MS0 gives monoclinic Na<sub>2</sub>AcYS<sub>4</sub> (P2/m, No. 10) an enthalpy of formation of -2.0 eV atom⁻¹.
rVV10 gives orthorhombic Au<sub>2</sub>SiSe<sub>3</sub> (Cmc2<sub>1</sub>, No. 36) (remark: doubtful: it relaxed to a cell whose proportions differ from the given one's by over 8%) an enthalpy of formation of -0.1 eV atom⁻¹.
r²SCAN predicts that SrMg4Sc (F-43m) has an enthalpy of formation of 0.0 eV atom⁻¹.
HSE06+D3(BJ) gives TiSn2S2Se4 (C2/m) (remark: doubtful: it includes the strain energy of another functional's geometry) an enthalpy of formation of -0.7 eV atom⁻¹.
GGA-PBEsol predicts that tetragonal BaHf<sub>2</sub>As<sub>2</sub> (I4/mmm, No. 139) has an enthalpy of formation of -0.8 eV atom⁻¹.
GGA-PBEsol gives MgGeBi2 (I-42d) an enthalpy of formation of 0.1 eV atom⁻¹.
HSE predicts that tetragonal CuSnAs<sub>2</sub> (I-42d, No. 122) has an enthalpy of formation of 0.0 eV atom⁻¹.
rSCAN gives orthorhombic ZrPtZn<sub>2</sub> (Cmcm, No. 63) (remark: doubtful: it includes the strain energy of another functional's geometry) an enthalpy of formation of -0.7 eV atom⁻¹.
GGA-PBEsol gives cubic La<sub>3</sub>YO (Pm-3m, No. 221) an enthalpy of formation of -1.2 eV atom⁻¹.
GGA-PBEsol predicts that W2SeO5 (I4/mmm) has an enthalpy of formation of -1.6 eV atom⁻¹.
HSE predicts that monoclinic Hg<sub>3</sub>Ga<sub>3</sub>Sb<sub>2</sub>AsTe<sub>3</sub> (Cm, No. 8) (remark: doubtful: it includes the strain energy of another functional's geometry) has an enthalpy of formation of -0.3 eV atom⁻¹.
r²SCAN gives Ta2TiN3 (Amm2) an enthalpy of formation of -1.4 eV atom⁻¹.